Computed values

CoNi₄Cu (P4/mmm, No. 123) | r2SCAN meta-GGA | average interband ε₂ between 800 and 2500 nm: 38
Ni4Pd5 (I4/mmm) | r2SCAN meta-GGA | average interband ε₂ between 800 and 2500 nm: 56
CuAg₈Zn₂ (C2/m, No. 12) | r2SCAN meta-GGA | average interband ε₂ between 800 and 2500 nm: 13
Sc₂Rh₅GaB₂ (P4/mbm, No. 127) | r2SCAN meta-GGA | average interband ε₂ between 800 and 2500 nm: 32
Eu5In2Sb6 (Pbam) | r2SCAN+rVV10 | average interband ε₂ between 800 and 2500 nm: 8.7
Sr₂AgBi₂ (C2/m, No. 12) | r2SCAN+rVV10 | average interband ε₂ between 800 and 2500 nm: 17
Sr2Rh2Ge (C2/c) | r2SCAN meta-GGA | average interband ε₂ between 800 and 2500 nm: 24
Au₂GaAl₆ (Immm, No. 71) | r2SCAN meta-GGA | average interband ε₂ between 800 and 2500 nm: 23